Calculated properties

Cu2 Ge1 Hg1 S1 Te3 (Cm) was studied in r2SCAN+rVV10, where its main component Vzz of the EFG tensor at Hg equals 8.60 ×10²¹ V/m² and its EFG asymmetry parameter η at the Hg site equals 0.82.
Within DFT-r2SCAN, ZrPtAl5 (P4/mmm) is found to have a main component Vzz of the EFG tensor at Pt of 11.0 ×10²¹ V/m² and an EFG asymmetry parameter η at the Pt site of 0.00.
Within DFT-r2SCAN, Fe1 Ir1 Ni1 (Imm2) is found to have a main component Vzz of the EFG tensor at Ir of 8.39 ×10²¹ V/m², an EFG asymmetry parameter η at the Ir site of 0.91, an absolute value of eQV_zz/h at the iridium nucleus of 166 MHz and a frequency of the uppermost Ir NQR line of 93.5 MHz.
As4 Au1 Ca2 Pd3 (P-4m2) was studied in DFT-r2SCAN, where its main component Vzz of the EFG tensor at Au equals -0.86 ×10²¹ V/m² and its EFG asymmetry parameter η at the Au site equals 0.00.
Fe14IrGe (Cmmm) was studied in DFT-r2SCAN, where its main component Vzz of the EFG tensor at Ir equals 22.1 ×10²¹ V/m², its EFG asymmetry parameter η at the Ir site equals 0.21, its absolute value of eQV_zz/h at the iridium nucleus equals 437 MHz and its frequency of the uppermost Ir NQR line equals 220 MHz.
Within r2SCAN+rVV10, AuGa5Te8 (P-42m) is found to have a main component Vzz of the EFG tensor at Au of -2.28 ×10²¹ V/m², an EFG asymmetry parameter η at the Au site of 0.00, an absolute value of eQV_zz/h at the gold nucleus of 30.1 MHz and a frequency of the uppermost Au NQR line of 15.1 MHz.
Cr1 Hg1 O6 Pu1 (C2/c) was studied in r2SCAN+U, where its main component Vzz of the EFG tensor at Hg equals -52.0 ×10²¹ V/m², its EFG asymmetry parameter η at the Hg site equals 0.28, its absolute value of eQV_zz/h at the mercury nucleus equals 487 MHz and its frequency of the uppermost Hg NQR line equals 247 MHz.
Ca1 Ni1 Pt2 (R-3m) was studied in DFT-r2SCAN, where its main component Vzz of the EFG tensor at Pt equals -24.9 ×10²¹ V/m² and its EFG asymmetry parameter η at the Pt site equals 0.08.